Calculated properties

Q: What does r2SCAN meta-GGA give for the neutral point defect Vac_Ni in cubic CuNi4Sc [#216] (24-atom cell)?
A: The mean outward shift of the defect site's first shell of neighbours is -0.037 Å and the largest shift of a host atom is 0.052 Å.